Simulation summary

## AgCu2AuSn2 (I4mm), +3.6% shear strain between [110] and [001]
PET-OMat-S (machine-learned potential) results
remark: doubtful: the result may have an error that comes from the set-up or the analysis
lowest q = 0 optical phonon frequency ν_opt (minus sign if imaginary): 46.76 cm⁻¹

## LiMgN (lithium magnesium nitride) (Pnma)
DFT-LDA results
V/N: 10.1 Å³ per atom

## Hf2ZrTi3N6 (C2/m), -1.6% strain applied along the [100] axis
r2SCAN meta-GGA results
density of states N(E) averaged over approximately EF ± 0.4 eV: 0.381 states/eV per atom
strain energy per atom: 3.425 meV/atom
tension-positive uniaxial stress: -6.523 GPa

## ZrPdAgSn (F-43m)
MS2 results
remark: doubtful: it includes the strain energy of another functional's geometry
formation enthalpy: -0.50 eV/atom